{"compound": "amorphous InGaZnO4 of low density (4.75 g/cm³)", "system": "O atom (bonded to 1 In, 1 Ga and 1 Zn; 3.51 Å from the defect) at interstitial H (charge +1; as a hydroxyl; nearest metals Zn at 2.6 Å, Zn at 2.6 Å and In at 3.1 Å)", "method": "HSE06 on r²SCAN geometries", "remark": "such values missed their lab check; a learned potential made the glass", "¹⁷O quadrupolar coupling constant C_Q [MHz]": 5.13}